SrLaRu2Ge2 (space group P4mm, No. 99) by HSE06 hybrid DFT → enthalpy of formation -0.7 eV per atom
Ni2Pt (space group P-3m1, No. 164), with the lattice vectors of Ir2Pt by r²SCAN+SOC → DOS near EF (about ±0.2 eV) 1.284 states/eV per atom, largest on-site spin moment 0.930 Bohr magnetons, largest single-atom μ_orb (magnitude) 0.071 Bohr magnetons
Ni4AgPdSn8 (space group C2/m, No. 12), biaxial ε∥ = -1%, (001) plane by r²SCAN+rVV10 → volume per atom 19 Å3/atom
NiCo6Ag (space group P4/mmm, No. 123) by EAM (force field) → volume per atom 12 Å3/atom